r2SCAN gives Sn3Ge3N8 (C2) a hole effective mass mh* harmonically averaged over directions of 1.528 m₀.

r2SCAN gives BaCaHf2O6 (P4/mmm) (remark: doubtful) a hole effective mass mh* harmonically averaged over directions of 1.221 m₀.

PBEsol gives ZrSiC2 (R3m) a hole effective mass mh* harmonically averaged over directions of 0.767 m₀.

mBJ predicts that MnI2 (C2/m) (+1.2% uniaxial strain along [010]) has a hole effective mass mh* harmonically averaged over directions of 0.849 m₀ and a largest local magnetic moment (spin contribution) of 4.441 Bohr magnetons. Experimentally, unstrained MnI2 (CdI2 type, P-3m1) has an ordered moment of 4.6 μB (for Mn, helimagnetic phase).

GFN1-xTB (tight binding) predicts that h-BN (P63/mmc) (+1.6% uniaxial strain along [1-100], other dimensions held) (remark: doubtful) has a hole effective mass mh* harmonically averaged over directions of 1.270 m₀.

PBEsol predicts that HfSnTe4 (I-4) (+2.4% biaxial strain in the (001) plane) (remark: doubtful: the gap is so narrow that the bands may be inverted) has a hole effective mass mh* harmonically averaged over directions of 0.534 m₀.

PBEsol predicts that Cd2Sn2S3Se (P1) (on the lattice of Pb2Sn2S3Se) has a hole effective mass mh* harmonically averaged over directions of 0.438 m₀.

LDA gives Sn2SSe3 (P-3m1) (-1% biaxial strain in the (0001) plane) a hole effective mass mh* harmonically averaged over directions of 0.502 m₀.

optB88-vdW predicts that La2LuAlO6 (C2/m) (-3.6% uniaxial strain along [010], other dimensions held) (remark: doubtful) has a hole effective mass mh* harmonically averaged over directions of 1.300 m₀.

PBE predicts that TlRbH2 (P4/mmm) has a hole effective mass mh* harmonically averaged over directions of 0.429 m₀, a polycrystalline shear modulus in the Voigt-Reuss-Hill approximation of 6.92 GPa, a Hill Young's modulus EH of 18.46 GPa, a c11 of 50.48 GPa and a c12 of 2.95 GPa.

PBEsol gives HgTe (P3221) (+2% biaxial strain in the (0001) plane) a hole effective mass mh* harmonically averaged over directions of 1.075 m₀, an elastic strain energy of 3.212 meV/atom and an avg. in-plane stress (+ = tension) of 0.871 GPa. Measurements on unstrained HgTe (F-43m) find a hole mass of 0.5 m_e (density-of-states).

revPBE+D3(BJ) gives InAlO3 (R32) (+0.5% biaxial strain in the (0001) plane) (remark: doubtful) a hole effective mass mh* harmonically averaged over directions of 1.847 m₀.